Formula	Space group	Theory	Total magnetic moment per atom [μB/atom]
orthorhombic SnNa2Se3	Cmc2_1	r2SCAN+rVV10	0.00
hexagonal BiCuSr	P6_3/mmc	DFT-r2SCAN	0.00
trigonal Co2MgLiP2	P-3m1	DFT-PBE	0.00
tetragonal Pb2RaF6	I4/mmm	DFT-HSE06	0.00
triclinic KSnSO4F	P-1	r2SCAN+rVV10	0.00
triclinic MoCuF6	P-1	r2SCAN+U	0.12
triclinic Ga3P3Se2S10	P1	r2SCAN+rVV10	0.00
MnCrN2	P4/mmm	DFT-r2SCAN	0.00
tetragonal CuLiC4O4	I-4	DFT-r2SCAN	0.00
LiLuZnN2	P3m1	DFT-r2SCAN	0.00
hexagonal PtRhLa2P2	P-6m2	DFT-r2SCAN	0.00
monoclinic Ga2S3	C2	DFT-PBEsol	0.00